Calculated properties

formula	symmetry	system	theory	strain energy per atom [meV atom⁻¹]	half-trace of the in-plane stress tensor (compression negative) [GPa]
NbWCN	P3m1	+2.25% biaxial (0001) strain at constant perpendicular cell length	MACE-MPA-0 (machine-learned potential)	18.84	11.70